Crystal; Space group; System; Method; Remark; Lowest principal value of the elastic dipole (positive if it expands the crystal) (charge -2, Fermi level at the valence band top) [eV]; Middle principal value of the elastic dipole (positive if it expands the crystal) (charge -2, Fermi level at the valence band top) [eV]; Highest principal value of the elastic dipole (positive if it expands the crystal) (charge -2, Fermi level at the valence band top) [eV]
HfZrO₄; Pc; Y–Ga complex (Y_{Zr}–Ga_{Hf}), atomically ordered alloy, global-minimum geometry for each charge state q; DD-r2SCAN; "the pair may not be bound; not checked against measurements"; 4.6; 7.2; 16.3